At the HSEsol level, L12 Pd₃Fe (at 7.5 GPa) shows a DOS near EF (about ±0.2 eV) of 0.309 states/eV per atom, a spin polarization near EF of -51.23 % and a largest atomic spin magnetic moment of 3.787 μB. In experiments on Pd3Fe (Cu3Au type, Pm-3m) at ambient pressure, the ordered moment is 2.72 μB (for Fe, ordered state).

According to r2SCAN, InAg₆Ba₂ (P-3m1) has an E_form of -0.21 eV/atom.

According to PET-OMat-S (machine-learned potential), VZrRuN₂ (R3m) has a lowest optical phonon frequency at Γ (imaginary shown as negative) of 102.2 cm-1.

At the GW (G0W0 from PBEsol) level, rutile tin dioxide (P4₂/mnm) shows a calculated direct gap Eg,dir of 2.428 eV. Measurements on it find a band gap of 3.7 eV (rutile).

At the r2SCAN level, In₂Cd₄AsPN₈ (Pm) shows a V/N of 13.9 A^3/atom.

At the r2SCAN+D3(BJ) level, Sn₃Pd₂ (P6₃/mmc) (-3% biaxial strain in the (10-10) plane) shows a DOS near EF (about ±0.2 eV) of 0.289 states/eV per atom, a ΔE vs. the undeformed cell of 15.87 meV/atom and a mean biaxial stress (tension positive) of -3.845 GPa.

According to r2SCAN+D3(BJ), C₆H₈Cl₆Cu₂N₄ (P-1) (-0.8% biaxial strain in the (001) plane) (remark: not the ground state) has a net spin moment of 0.08 μB per atom.

According to HSE06, SrVAsO6 (P312) (on the lattice of BaVAsO6) has a calculated direct gap Eg,dir of 3.203 eV.

According to PBEsol, VGa2 (Fddd) has a V/N of 16.5 A^3/atom.

According to r2SCAN, Zr2V2C3N (R-3m) (on the lattice of Ti2V2C3N) has a bulk elastic modulus of 461 GPa.

According to B1WC, CsRbOsO4 (C2) has a calculated band-gap energy of 2.42 eV.

At the PBEsol level, SnZn₂SiP₄ (I-4) (remark: without LO-TO splitting) shows an ω_max(Γ) of 456 cm-1.